First-principles data

| Crystal | System | Functional | Remark | Result |
|---|---|---|---|---|
| 4H-SiC(0001), with one H on each top Si atom, after adsorbing 6.1 O per nm² | 0.98 nm² supercell | r2SCAN+rVV10 | a rebuilt layer, which a real surface needn't reach; from a provisional projection; on the hexagonally stacked one of this polytype's two terraces; this coverage is unstable against its neighbours, or a lower structure was missed | ICOHP_avg(O–Si) for introduced O bound to 2 Si (the highest of them more than 0.6 Å above that O) -8.88 eV; O–Si bond order ⟨ICOBI⟩ for added O with 2-fold Si coordination and at least one bonded Si more than 0.6 Å above it 0.74 |
| gaseous InMe(NC4H8) | name: methyl(pyrrolidino)indium | ωB97M-V//ωB97X-D3(BJ) | not checked against measurements | adiabatic ionization energy (AIE) 6.01 eV |
| thermal ALD Ru on Ru(0001), pulse sequence Ru(C5H5)(CO)2(C2H5) → H2 | doses: 10 Pa for 2 s then 100 Pa for 10 s, with 5 s purges | a mean-field microkinetic model on optB88-vdW//rev-vdW-DF2 (worse than guessing on published processes) | this model missed its lab check; the model has no sink for the precursor's carbon, so any that stays limits growth; self-limited growth, with solid C favoured | net Ru atom uptake per ALD cycle at 400 °C 0.60 atoms/nm² |
| polar Pca2₁ phase of Hf0.5Zr0.5O2 with 6.25 cat.% Ti | Hf15Zr15Ti2O64 SQS (one configuration), (111) film, in-plane strain -3% biaxial, single domain, long axis labelled 1, polarization axis labelled 3 with its sense taken from the fluorite parent | LDA | not checked against measurements | piezoelectric modulus d33,f of a laterally clamped film along the surface normal -2.98 pm/V |
| a free-standing (110) film of 4 cation layers cut from rutile (P42/mnm) GeO2 | 2×1 cell, with 2 × (O replaced by NH) on each face per 36 Å² cell | one-shot HSE06 on r2SCAN+rVV10 orbitals and geometries | not checked against measurements | surface energy σ (mean of both faces, relative to the crystal and free NH3 and H2O at 0 K) 1.13 J/m²; energy relative to the bulk rutile (P42/mnm) phase and free NH3 and H2O at 0 K 314.9 meV per cation; substitution energy relative to the clean slab, per O replaced by NH, with NH3 as reactant and H2O as by-product (negative if exothermic) 0.112 eV |
| gas-phase dissociation SiHEt → SiH + C2H5 | - | r2SCAN-D4//ωB97X-D3(BJ) | not checked against measurements | ΔE_diss(0 K) 2.74 eV |
| gas-phase dissociative ionization e⁻ + Ru(acac)(cod) → Ru(acac) + cod⁺ + 2 e⁻ | acac: acetylacetonato, cod: 1,5-cyclooctadiene | PBE0-D3(BJ)//ωB97X-D3(BJ) | not checked against measurements; a ground state's spin is unsure | thermochemical threshold Eth(0 K) 12.29 eV |
| aqueous equilibrium [Sc(H2O)7]³⁺ + Cl⁻ ⇌ [ScCl(H2O)7]²⁺ | - | r2SCAN-D4/SMD//B3LYP-D4 with no outer waters | the same calculation in ωB97M-V/SMD missed its lab check; the method's mean absolute error on like measurements is 8.8 log units | log10 of the complex formation constant at 25 °C 7.6 |